Simulation summary

Compound & System & Functional & Remark & Core-level O 1s binding energy (from the vacuum level of the adsorbate-free surface, calibrated to one measured line) [eV] & Core-level O 1s binding-energy shift (relative to the substrate's own line) [eV] \\
\hline
clean Y2O3(111) (bixbyite, space group Ia-3) & O atom (bonded to Mo, and to Y of the surface) of intact adsorbed MoO2Cl2, surface coverage 0.52 nm⁻² & PBEsol ΔSCF on r²SCAN+rVV10 geometries & its lab check passed, but had no case like this; partly dissociated, with a bond stretched by over 18%; at best metastable, as a reacted form is lower; less sure, as electrons probably drifted into a level that the hole pulls down & 535.91 & 1.87 \\